DFT results

HfPdCu [I4mm, tetragonal] by DFT-r2SCAN (remark: metallic, and in good metals electrons carry most of the heat) → electronic thermal conductivity at 300 K from the Wiedemann–Franz law (PBEsol) 40 W/(m K), K/G 2.59, longitudinal sound velocity vL 4.53 km/s, transverse sound velocity 2.29 km/s, average sound velocity 2.56 km/s, TD 303 K, minimum lattice thermal conductivity 0.80 W/(m K)
Au₃InGe [P2₁/m, monoclinic] by DFT-r2SCAN → E_form -0.02 eV atom⁻¹
CaCuMgF₆ [C2/c, monoclinic] by r2SCAN+U → per-atom electron population of the occupied Cu(3d) states 9.1, mean energy of the filled copper 3d states measured from the valence band edge -3.02 eV, per-atom electron population of the occupied F(2p) states 5.8, mean energy of the filled fluorine 2p states measured from the valence band edge -2.99 eV
Rb₃AgPd₂F₉ [P3̄m1, trigonal] by DFT-r2SCAN → average net Bader charge per Rb atom 0.91 e, average net Bader charge per Ag atom 1.07 e, average net Bader charge per Pd atom 1.34 e, average net Bader charge per F atom -0.72 e
V₅(PO₄)₂(P₂O₇)₂ [P2₁/c, monoclinic] by r2SCAN+U → V 3d contribution to N(EF) in states per eV per V atom 1.47, P 3p contribution to N(EF) in states per eV per P atom 0.013, O 2p contribution to N(EF) in states per eV per O atom 0.040
K₄NaPu₃O₁₂ [C2/m, monoclinic] by r2SCAN+U → Pu–O nearest-neighbor distance 1.85 Å, Na–O nearest-neighbor distance 2.40 Å, K–O nearest-neighbor distance 2.93 Å
ordered Hf₀.₇₅Ti₀.₂₅Bi [Pmmn, orthorhombic] by r2SCAN+rVV10 → D(EF) with spin-orbit interaction 0.56 per eV per atom
KBaSbS₄ [P2₁/m, monoclinic] by r2SCAN+rVV10 → b-axis electron effective mass 0.44 m_e, electron effective mass in a direction tilted 8 degrees from the c axis 0.58 m_e, effective mass of electrons at an angle of 8° to the normal of the (100) plane 1.1 m_e
FeTa2Se6 [C2/m] by r2SCAN+rVV10 → average net Bader charge per Fe atom 0.66 e, average net Bader charge per Ta atom 1.77 e, average net Bader charge per Se atom -0.70 e
Sr₄Zn₃ [R3̄m, rhombohedral] by DFT-r2SCAN → imaginary part of the interband dielectric function at 3 eV 3.8, imaginary part of the interband dielectric function at 5 eV 4.1
Co₈Cu [I4/mmm, tetragonal] by DFT-r2SCAN → real part of the relative permittivity at 633 nm -9.9, absorptive part ε2 of the complex permittivity for 633 nm light 19
TlScSe₂ [P6₃/mmc, hexagonal] by r2SCAN+rVV10 shifted to the HSE06 gap → theoretical E_onset − Eg 1.50 eV, direct absorption onset at α = 10 μm⁻¹ 3.04 eV, direct absorption coefficient at 589 nm 0.021 per μm, ideal solar cell efficiency for a 0.5 μm thick absorber with direct absorption only 3.9 %